hybrid DFT (HSE06) gives interstitial H next to interstitial H in BN in F-43m (charge +1, spin 1/2, about C3v symmetry, nucleus: H with 1 N at 0.98 Å and 1 B at 1.42 Å, part of the defect, 2.73 Å from the atom with the most spin) (remark: this charge is never the stable one) a ¹H A-tensor principal component of least magnitude of 11.9 MHz, a middle principal ¹H HFC value by magnitude of -21.3 MHz and a largest-magnitude eigenvalue of A(¹H) of -21.3 MHz.

HSE06 on r2SCAN geometries predicts that 1.3×10²¹ cm⁻³ Be-doped SiC (polytype 4H, P63mc, C-site dopant fraction 2.78%) (periodic array of neutral dopants, site beside 4 Si (quasi-cubic), at the undoped r2SCAN lattice, site symmetry 3m, no spin-orbit coupling) (remark: not checked against measurements; another form is close in energy, and other methods may prefer it; the valence band edge is ill-defined) has a calculated mean energy of the second-lowest majority-spin impurity band in the gap above the valence band edge of 0.41 eV, a calculated second-lowest majority-spin gap impurity band minimum relative to the VBM of 0.18 eV, a calculated second-lowest majority-spin in-gap impurity band, top above E_VBM of 1.10 eV, a band filling of the second-lowest majority-channel impurity band inside the gap of 100 %, a fraction on the beryllium atom of the second-lowest majority-spin impurity band in the gap of 24 % and a 2nd-lowest majority-spin in-gap IB weight on Be's neighbors of 26 %.

rev-vdW-DF2 gives *CH3CH(CH3)OH → *CH3CH(CH3)O + *H on C2H5*-precovered Ru(0001), 4.9 C2H5* nm⁻² (1.02 nm² cell) (remark: this method missed its lab check on clean surfaces' barriers; the layer has a lower arrangement that the search missed; the search may have missed a lower arrangement of the layer) an activation energy from the adsorbed reactant of 0.62 eV and a transition-state destabilization relative to the clean surface, both energies referenced to the gas (positive = less stable) of 0.25 eV.

rev-vdW-DF2 on r2SCAN+rVV10 geometries predicts that the reaction Si-H + H2 → Si-H + H2 of one molecule with one Si-H bond in hydrogenated amorphous silicon carbon nitride (SiCN:H) with 21 at.% H (model composition Si46N32C26H28) (at one 1.46 Å bond picked for a low product, with the attacked Si bonded to 1 H, 2 N and 1 C, and the leaving H to 1 Si) (remark: barely checked against measurements; the glass is a bond-switching model; other bonds change too; this glass's gap and easiest reactions may be those of defects; probably about 0.2 eV too low, to judge by coupled cluster on molecules) has an energy of the transition state with respect to the separated reactants (free molecule and glass) of 2.38 eV and a ΔE‡ relative to the molecule's lowest minimum beside the bond of 2.56 eV.

HSE06 ΔSCF predicts that an O atom (bonded to 1 H at 0.98 Å, 1 Zr at 2.25 Å and 2 Hf at 2.27 Å; bonded to the added H; 4.4 Å into the amorphous Hf0.5Zr0.5O2 from the SiO2/Hf0.5Zr0.5O2 interface nearest the channel's upper face) at interstitial H (charge +1; 4.9 Å into the amorphous Hf0.5Zr0.5O2 from the SiO2/Hf0.5Zr0.5O2 interface nearest the channel's upper face) in a stack of Hf0.5Zr0.5O2/SiO2/(001) Si heterostructure (remark: atoms' shifts narrowly missed their lab check; one small model of the interface; a final state kept from drawing electrons into an empty level; includes this model's interface dipole) has an EB(O 1s) − mean EB(O 1s, interior of defect-free a-SiO2 on the upper channel face) of 0.56 eV.

HISS gives an O vacancy near the interface of SiO2 on Si0.5Ge0.5(001) strained to Si (0.9 Å into the Si0.5Ge0.5 from interface 1, total charge 0, reaction: Si-Si + HF → Si-F + H-Si) (remark: one path at one site in one model; the reactants have a lower arrangement; not checked against measurements) a relative energy of the initial state (zero: separated neutral site and HF gas molecule) of 0.12 eV.

HSE06 on r2SCAN geometries gives an In atom (with a share of the trapped electrons; neighbours O at 2.07, 2.14, 2.15 and 2.15 Å; nearest metal In at 2.95 Å; 4.33 Å from the defect) at interstitial H (charge -1; as a hydroxyl; nearest metals In at 2.4 Å, In at 2.5 Å, In at 2.7 Å, In at 2.9 Å and Ga at 3.2 Å) in a-InGaZnO (In:Ga:Zn = 10:1:1) (remark: such values missed their lab check, which had only other elements; a learned potential made the glass; it may ionize in a larger cell; metals trap two of the electrons, and in HSE06 such forms are almost never as stable as charge +1; includes a lasting rearrangement of the glass) a ¹¹⁵In quadrupolar coupling constant C_Q of 218 MHz and a quadrupole asymmetry parameter η of 0.51.

rev-vdW-DF2 gives atomic Si adsorbed on Si-terminated IrSi(011) (axes b < a < c) precovered with 12.7 Si per nm² (1.57 nm² cell) (remark: the surface itself rearranges) a sum of net atomic Bader charges over the adsorbate of 0.09 e, a ΔΦ_ads of -0.10 eV and a highest harmonic vibrational frequency of the adsorbate of 314 1/cm.

PBEsol on r2SCAN geometries predicts that interstitial Ga (Ga_i) diffusion in hexagonal vanadium nitride (VN) in P-6m2, #187 (remark: not checked against measurements) has an Em (3D) of 1.88 eV and a formation energy of the highest transition state for Ga migration, referenced to bulk Ga of 12.62 eV.

harmonic transition-state theory on rev-vdW-DF2 gives the step Al(CH3)ClI* → AlClI* + CH3* on the θ phase of CuAl2, (101) facet, Al/Cu-terminated (remark: this method missed its lab check on barriers) a log10(k1/s⁻¹), forward step, T = 200 °C of 6.3, a log10(k1/s⁻¹), forward step, T = 300 °C of 7.3, a log10(k1/s⁻¹), forward step, T = 400 °C of 8.1, a log10 of the backward rate constant in site⁻¹ s⁻¹ at 300 °C and unit coverages of 8.8 and a log10 γ at 300 °C, γ = reaction probability per gas-surface collision of 0.0.

rev-vdW-DF2 gives Al(CH3CH(CH2)CH3)(Me-amd) adsorbed on Al-terminated Ni2Al3(10-11) (Me-amd: N,N'-dimethylacetamidinate) (remark: this method missed its lab check) a formation energy relative to Al(s), CH4(g), NH3(g) and H2(g) of 3.54 eV.

harmonic transition-state theory on RPBE//rev-vdW-DF2 predicts that the reaction Ir(EtCp)(cod)* → Ir(cyclo[CCH2CH2CHCHCH2CH2CH])(EtCp)* + H* on Ir(211) precovered with 5.5 H per nm² (1.82 nm² cell, cod: 1,5-cyclooctadiene) (remark: the barrier may be far too high, as the path may not begin at the reactant's lowest pose; any barrier to entering the layer is left out; may be too fast, as any rise to the separated fragments isn't counted) has a log10 of the reactive sticking coefficient at 300 °C, neglecting site blocking by the layer of -20.0.

DFT (r2SCAN) gives chlorine trapped by the titanium vacancy in hexagonal Ti2AlN in P63/mmc, #194 (Cl next to 3 Ti, one Al atom moved from its own site to a site of Ti) (remark: not checked against measurements) a binding energy of interstitial chlorine to the vacancy excluding ZPE (positive for attraction) of 2.55 eV and a binding energy Eb between the vacancy and the Cl interstitial (zero-point vibrations included, positive if binding is favourable) of 2.56 eV.

DFT (LDA) predicts that Pca21 Al:ZrO2 (12.5% Al on the cation sublattice, 3.12% compensating V_O on the O sublattice, dopants filling adjacent (001) cation planes in sequence) (stress-free, Zr28Al4O62 cell, uniform polarization reversal with oxygen crossing the cation planes, through Pbcm) (remark: not checked against measurements; the polar phase is strongly distorted) has a switching barrier Eb of 91.5 meV per formula unit, an end-point energy difference of the switching path (final minus initial) at fixed dopant arrangement of -0.1 meV per formula unit and a spontaneous polarisation along c, taken as half the switched charge of 74.2 μC/cm2.

DFT (LDA) predicts that layered hexagonal (held flat) AlN with Zn on 16.7% of the cation sites and Ge on 16.7% of the cation sites (stress-free, one quasi-random Al32Zn8Ge8N48 cell) (remark: not checked against measurements) has an energy difference from the wurtzite phase, E − E_wurtzite of 303.6 meV per formula unit.

DFT (PBEsol) gives perovskite BaTiO3:Y,Al (1 Y_Ba + 1 Al_Ti per 8 f.u.) (one quasi-random cell, stress-free, space group Cm, pseudocubic axes a ≤ b ≤ c) (remark: not checked against measurements; the cell is polar, so this may be a frozen ferroelectric's response; includes local shifts around the defects) an ionic contribution to the polarization based on formal charges of 22.3 μC/cm2.

r2SCAN+rVV10 gives a Cl atom (bonded to Si of the surface) of reacted ClF3 (split into Cl (on Si), 2 × F (on Si) and Cl2FSi (with Cl2Si from the slab, with no bond to the surface)) on Si(111), with one Cl on each top Si atom (coverage 0.87 per nm²) (remark: other products may be lower) a distance from adsorbate Cl to the bonded surface Si atom of 2.11 angstrom and a vertical distance above the highest heavy atom of the adsorbate-free surface of -1.2 angstrom.

hybrid DFT (HSE06) predicts that a defect pair of a F dopant on an O site and a La dopant on a Zr site in zircon (ZrSiO4) (charge +1, spin 1/2, about C1 symmetry, nucleus: Si with 4 O at 1.60 to 1.65 Å, 1.65 Å from the atom with the most spin) (remark: the defect's images may have set the spin's place) has a spin density integrated over the atom's Voronoi cell of -0.008 electrons, an atomic s spin population ρs (PAW sphere) of -0.003 electrons, a local p-channel spin population (PAW-sphere projection) of -0.007 electrons and an integrated d spin density inside the atomic PAW sphere of 0.001 electrons.

DFT (r2SCAN) gives diffusion of the pair of substitutional Cu and a vacancy on Al sites along the Σ3 (112)[1-10] symmetric tilt grain boundary in L12 Al3Sc (remark: not checked against measurements) a defect segregation energy, E_seg, from the Al3Sc bulk to the boundary (negative for attraction) of -0.47 eV.

G0W0@ωB97X-D3(BJ)//ωB97X-D3(BJ) gives gaseous BMeBr (name: bromo(methyl)boron) (remark: not checked against measurements) a vertical ionization energy from occupied level 7 (counted from the HOMO, degenerate levels as one) of 14.8 eV, a vertical ionization energy from occupied level 8 (counted from the HOMO, degenerate levels as one) of 15.1 eV, a vertical ionization energy from occupied level 9 (counted from the HOMO, degenerate levels as one) of 15.7 eV, a vertical ionization energy from occupied level 10 (counted from the HOMO, degenerate levels as one) of 16.2 eV, a vertical ionization energy from occupied level 11 (counted from the HOMO, degenerate levels as one) of 23.3 eV and a vertical ionization energy from occupied level 12 (counted from the HOMO, degenerate levels as one) of 24.8 eV.

r2SCAN+rVV10 gives bilayer PbCl2 with CdI2-type layers in parallel AbC BcA registry (sites lettered from the bottom, anions in capitals) a van der Waals gap (distance between facing atomic planes) of 2.618 angstrom, an interlayer shear mode of rigid layers of 21.4 1/cm and a rigid-layer breathing mode frequency of 27.4 1/cm.

TASK predicts that a near-interfacial O_i defect in the SiO2-on-Si(001) structure (model #3) (0.1 Å into the Si from interface 1, bonded to 2 Si at charge 0, bonded to 2 Si at charge -2) (remark: one site in one model; one charge is only metastable; its rebonding leaves an atom further out short of a bond; the same calculation in HSE06 missed its lab check) has a 0/-1 trap level above the silicon valence band edge of 3.80 eV and a 0/-2 trap level above the silicon valence band edge of 2.37 eV.

ωB97M-V/SMD//B3LYP-D4 predicts that the second intermediate in the aqueous cleavage of the Ge-O bond of Ge(OH)3-OGe(OH)3 (a cluster model of GeO2) by oxalic acid (3 further explicit waters, etchant at 1 mol/L, associative path; at this point: adduct) has a WBI of the Ge–O bond to the leaving group of 0.71, a partial charge on the central Ge from IAO population analysis of 1.74 e and an IAO partial charge of the leaving oxygen atom of -0.94 e.

DFT (r2SCAN) gives the fcc Cu Σ17(410)[001] STGB with a solute Ar atom (one solute atom per 0.79 nm²) (remark: only its sign was checked against measurements) a change in ideal work of separation per segregant atom, Rice-Wang thermodynamic model, segregant at its most favourable site on either fracture surface (negative if embrittling) of -4.04 eV and a change in the Griffith work of interfacial separation due to the solute (most stable site on either fracture surface) of -0.82 J/m2.